Simulation summary

RuRhAs2 (Pmc2_1) | HSE06 hybrid DFT | volume: 15 Å3/atom
Ni5Zn3Ga2 (Cmmm) | r2SCAN meta-GGA | volume: 12 Å3/atom
Lu4AuTa11O36 (P-1) | r2SCAN meta-GGA | volume: 12 Å3/atom
GaSi22O44(AsO4) (C2) | r2SCAN meta-GGA | volume: 13 Å3/atom
Ag8NbP7N16 (P-4) | r²SCANh | volume: 11 Å3/atom
NaHfTa6Bi (P4/nmm) | r2SCAN meta-GGA | volume: 21 Å3/atom
Re7MnB16 (P-6m2) | r2SCAN meta-GGA | volume: 9 Å3/atom
Hf3BN2 (Immm) | r2SCAN meta-GGA | volume: 12 Å3/atom
Bi2O(SeO3)(SeO4) (P-1) | HSE06+D3 | volume: 14 Å3/atom
MgGaIO6 (P321) | r2SCAN meta-GGA | volume: 11 Å3/atom
AlGeTe (R-3m) | vdW-DF3-opt2 | volume: 28 Å3/atom
BiNb9O25 (I-4) | r2SCAN meta-GGA | volume: 14 Å3/atom